Simulation summary

## a free-standing (211) film of 5 cation layers cut from antipolar orthorhombic (Pbca) Hf0.5Zr0.5O2, indexed on a 10.0 × 5.2 × 5.1 Å cell, Hf and Zr in alternate planes, with 3 HF taken up on each face per 90 Å² cell
r2SCAN+rVV10 results
remark: not checked against measurements; sensitive to the arrangement of H
cation interlayer distance d_1,2, counted from the higher-vacuum-level face: 2.959 Å
cation interlayer distance d_2,3, counted from the higher-vacuum-level face: 2.948 Å
cation interlayer distance d_3,4, counted from the higher-vacuum-level face: 2.945 Å
cation interlayer distance d_4,5, counted from the higher-vacuum-level face: 2.951 Å

## a free-standing (110) film of 8 cation layers cut from cubic (fluorite, Fm-3m) CeO2, with 1 × (3 O replaced by 2 N) on each face per 42 Å² cell
r2SCAN+rVV10 results
remark: not checked against measurements
cation sublattice layer spacing L1–L2 (L1 at the surface, both faces averaged): 1.782 Å
cation sublattice layer spacing L2–L3 (L1 at the surface, both faces averaged): 1.908 Å
cation sublattice layer spacing L3–L4 (L1 at the surface, both faces averaged): 1.928 Å
cation sublattice layer spacing L4–L5 (L1 at the surface, both faces averaged): 1.912 Å